First-principles data

Calculations on Ga3P2As in P3m1 (+0.8% isotropic strain within the (0001) plane) with PBE+D3 yield an average electron effective mass of 0.20 m0.

With GLLB-SC, we obtain for Li2PbTiO4 in I-4m2 (remark: doubtful) an average electron effective mass of 1.04 m0.